DFT results

intermediate in the aqueous cleavage of the Ge-Ge bond of Ge(OGeH3)(GeH3)2-GeH3 (a cluster model of germanium under its native oxide) by HF2⁻, 3 further explicit waters, etchant at 1 mol/L, direct path with no adduct; at this point: with the bond broken and a new group on the center; B3LYP-D4/C-PCM; Ge-Ge distance (bond to the leaving group): 3.886 Å; Ge-F distance (new bond): 1.859 Å; angle between the new bond and the bond to the leaving group: 170 degrees
second intermediate in the aqueous cleavage of the Ge-Ge bond of Ge(GeH3)(OH)2-GeH3 (a cluster model of germanium) by HF2⁻, 6 further explicit waters, etchant at 1 mol/L, associative path; at this point: with the bond broken and a new group on the center; B3LYP-D4/C-PCM; Ge-Ge distance (bond to the leaving group): 4.057 Å; Ge-F distance (new bond): 1.788 Å; angle between the new bond and the bond to the leaving group: 152 degrees
the second transition state in the aqueous cleavage of the Ge-Ge bond of GeH(GeH3)2-GeH3 (a cluster model of germanium) by water (helped by NH3), 3 further explicit waters, etchant at 1 mol/L, direct path with no adduct; at this point: H transfer; B3LYP-D4/C-PCM; Ge-Ge distance (bond to the leaving group): 4.152 Å; magnitude of the imaginary frequency: 1365 cm-1